Computed values

crystal	case	method	remark	result
amorphous InGaZnO_x (In/Ga/Zn molar ratio 1/2/1)	Ga atom (neighbours O at 1.84, 1.86, 1.97 and 2.06 Å; H at 1.66 Å; nearest metal In at 3.20 Å; 1.66 Å from the defect) at an O vacancy with one H 3.9 Å away (charge -1; as H on metal; the missing O was bonded to 1 In, 2 Ga and 1 Zn; the metals nearest to the vacant site are Ga at 1.8 Å, In at 2.0 Å, In at 2.2 Å, Zn at 2.5 Å and In at 3.2 Å)	HSE06 ΔSCF on r2SCAN geometries	not checked against measurements; a learned potential made the glass; the structure isn't a minimum in HSE06; metals trap two of the electrons, and in HSE06 such forms are almost never as stable as charge +1; without the cell's charged background, about 0.2 eV higher per unit of positive charge	Ga 2p binding energy relative to the average for gallium in the defect-free film -0.39 eV
amorphous InGaZnO_x (In/Ga/Zn molar ratio 3/1/1)	O atom (bonded to 3 In and 1 Zn; 3.99 Å from the defect) at an O vacancy holding one H (charge +1; as H on metal; the missing O was bonded to 4 In; nearest metals In at 2.1 Å, In at 2.3 Å, In at 2.3 Å, In at 2.5 Å and In at 3.1 Å)	HSE06 on r2SCAN geometries	such values missed their lab check; a learned potential made the glass	¹⁷O QCC (C_Q) 2.37 MHz
amorphous In-Ga-Zn oxide (In:Ga:Zn = 2:1:3)	O atom (neighbours Zn at 2.01 Å (which has 4 O), Zn at 2.09 Å (5 O), In at 2.16 Å (6 O), In at 2.30 Å (6 O)), defect-free, quenched sample 1, 1 eV broadening, energy scale calibrated to ZnO's measured peak	r2SCAN with a full core hole	not checked against measurements; a learned potential made the glass	absolute height of the 1st of 2 peaks in the oxygen K-edge absorption spectrum 1.44 Mb; O K-edge absorption cross section at the 2nd of 2 peaks 0.73 Mb
polar orthorhombic (Pca21) Hf0.25Zr0.75O2 with Ti on 6.25% of the cation sites	stress-free, one quasi-random Zr23Hf7Ti2O64 cell	DFT-HSE06	not checked against measurements	average high-frequency dielectric constant ε∞ 4.69
elementary step SiHCl₃* → SiHCl₂* + Cl* on NiSi(111) (Ni/Si termination, CH₂CHCH₂ precoverage 1.7 nm⁻²)	1.16 nm² cell	r2SCAN+rVV10//rev-vdW-DF2	the same calculation in rev-vdW-DF2 missed its lab check on clean surfaces' barriers; the saddle is mainly another motion than the bond's breaking	energy barrier for the surface reaction from the adsorbed initial state 0.16 eV; reverse reaction barrier with respect to separately adsorbed products 1.80 eV; change in apparent activation energy relative to the clean surface, both measured from the gas phase -0.58 eV
wurtzite AlN with Be on 16.7% of the cation sites and Zr on 16.7% of the cation sites	stress-free, one quasi-random Al32Be8Zr8N48 cell, uniform polarization reversal through the layered hexagonal structure	DFT-PBEsol	not checked against measurements	energy barrier to polarisation reversal, ΔEb 136.2 meV per formula unit; ΔE(reversed − initial), same dopant site occupancy -3.1 meV per formula unit; Ps = ΔP/2 along the c axis 116.5 μC cm⁻²
H-covered Si(110) with one adatom bound to each topmost Si	etch step (*Si)(*SiH)2SiH + NF2(g) → (*Si)(*SiH)2Si• + NHF2(g) (NF2• taking H), 1.25 nm² cell	HSE06-D3(BJ)//r2SCAN+rVV10	its k-points omit Γ, so the gap may be too wide	theoretical Eg of the thin slab before reaction, surface states included 2.51 eV; vacuum-referenced highest occupied eigenvalue of the slab prior to the step -5.54 eV; energy of the lowest unoccupied state of the initial slab, referenced to vacuum -3.03 eV; theoretical Eg of the thin slab at the TS, surface states included 1.57 eV; theoretical band gap Eg of the thin slab after reaction (surface states included, any gas-phase product removed) 1.57 eV; vacuum-referenced energy of the slab's highest occupied state after reaction and desorption of any volatile product -5.28 eV
gas-phase oxidative addition CuCp + HI → CuHCpI	-	ωB97M-V//ωB97X-D3(BJ)	this method missed its lab check on transition metals' reaction enthalpies; a species has a lower, rearranged form; a species is a high-lying triplet, not what would really form	ΔHr(T = 298 K) 59.8 kJ/mol; ΔG_rxn (100 °C, 1 bar) 94.3 kJ/mol; ΔG_rxn (200 °C, 1 bar) 104.4 kJ/mol; ΔG_rxn (300 °C, 1 bar) 114.6 kJ/mol; ΔG_rxn (400 °C, 1 bar) 124.7 kJ/mol